According to LDA, RuFe3C4 (R3) (-2.25% biaxial strain in the (11-20) plane, other dimensions held) has an E_strain of 14.58 meV atom⁻¹ and an average of the two in-plane principal stresses (tension taken as positive) of -12.98 GPa.
According to r2SCAN, Fe2Co5 (I4/mmm) (-1% biaxial strain in the (001) plane) (remark: doubtful) has an E_strain of 1.697 meV atom⁻¹ and an average of the two in-plane principal stresses (tension taken as positive) of -2.076 GPa.
According to PET-OMat-S (machine-learned potential), Co3PtSi4 (R3) (+3.38% shear strain between [11-20] and [0001]) has an E_strain of 2.956 meV atom⁻¹ and a shearing stress (τ) of 2.379 GPa.
At the WC level, trigonal magnesium tin nitride MgSnN2 (P3m1, #156) (-1% biaxial strain parallel to (0001)) shows an E_strain of 2.266 meV atom⁻¹ and an average of the two in-plane principal stresses (tension taken as positive) of -2.569 GPa.
At the r2SCAN level, trigonal K2GeF6 (P-3m1, #164) (+1% [0001] uniaxial strain, lateral dimensions fixed) shows an E_strain of -0.087 meV atom⁻¹ and a longitudinal stress in uniaxial tension (+) or compression (−) of 0.565 GPa.
According to PET-OMAD-S (machine-learned potential), TiNiSi2 (P4/mmm) (+1.5% biaxial strain in the (110) plane, other dimensions held) has an E_strain of 6.315 meV atom⁻¹ and an average of the two in-plane principal stresses (tension taken as positive) of 5.241 GPa.
According to PBEsol, InGaSb2 (P3m1) (-1% biaxial strain in the (10-10) plane) has an E_strain of 1.961 meV atom⁻¹ and an average of the two in-plane principal stresses (tension taken as positive) of -0.966 GPa.
At the PET-OMAD-S (machine-learned potential) level, orthorhombic hafnium zirconium titanium nitride Hf2ZrTi2N5 (Imm2, #44) (+2% biaxial strain parallel to (001)) shows an E_strain of 11.97 meV atom⁻¹ and an average of the two in-plane principal stresses (tension taken as positive) of 8.729 GPa.
At the GFN1-xTB (tight binding) level, orthorhombic SnSi2Ge3 (Imm2, #44) (uniaxial strain ∥ [010]: -3%) shows an E_strain of 6.960 meV atom⁻¹ and a longitudinal stress in uniaxial tension (+) or compression (−) of -3.072 GPa.
According to PBE, tetragonal lead aluminum niobium oxide Pb2AlNbO6 (P4/mmm, #123) ((001)-plane biaxial strain: +2%, cell clamped out of plane) has an E_strain of 11.38 meV atom⁻¹ and an average of the two in-plane principal stresses (tension taken as positive) of 7.311 GPa.
At the LDA level, trigonal mercury zinc telluride HgZnTe2 (P3m1, #156) ((0001)-plane biaxial strain: +1.5%, cell clamped out of plane) shows an E_strain of 4.841 meV atom⁻¹ and an average of the two in-plane principal stresses (tension taken as positive) of 1.617 GPa.
According to GFN1-xTB (tight binding), rhombohedral Al4P3As (R3m, #160) ([0001]–[11-20] shear strain: +3%) has an E_strain of 1.840 meV atom⁻¹ and a shearing stress (τ) of 0.914 GPa.